Simulation summary

PET-OMAD-S (machine-learned potential) predicts that SnTiSr2O6 (P4/mmm) (under 3 GPa) has a cell volume per atom of 12.4 Å^3/atom.